Computed values

orthorhombic HfMoO4 [Cmmm], neutral point defect V_Mo, calculated in a cell of 24 atoms / DFT-HSE06 / net spin magnetization integrated over the cell: 2 Bohr magnetons / largest atomic spin magnetic moment: 1.275 Bohr magnetons
InVO4-V, point defect Ga_V, sublattice concentration 1/4 / DFT-r2SCAN / net spin magnetization integrated over the cell: 2 Bohr magnetons / largest atomic spin magnetic moment: 0.734 Bohr magnetons